When polar Pca2₁ ZrO2 containing Al on 6.25% of cation sites together with compensating O-site vacancies on 1.56% of O sites (ε_biax = -2%, (001) film, one Zr30Al2O63 SQS, monodomain, axes: 1 long, 3 along P (P = 0 in fluorite)) is calculated with r2SCAN+rVV10 (remark: not checked against measurements; functionals disagree widely), the effective piezoelectric coefficient d33,f of a clamped film along the film normal is -1.92 pm/V.
When splitting of chemisorbed AlH3I into adsorbed AlH3 and an iodine adatom on Al-terminated θ-CuAl2(001) is calculated with harmonic transition-state theory on r2SCAN+rVV10//rev-vdW-DF2 (remark: the same calculation in rev-vdW-DF2 missed its lab check on barriers), the base-10 logarithm of the forward reaction rate constant in s⁻¹ at 200 °C is 9.7, the base-10 logarithm of the forward reaction rate constant in s⁻¹ at 300 °C is 10.2, the base-10 logarithm of the forward reaction rate constant in s⁻¹ at 400 °C is 10.6 and the 300 °C reverse rate constant per site at unit coverages, log10(k/s⁻¹) is 10.8.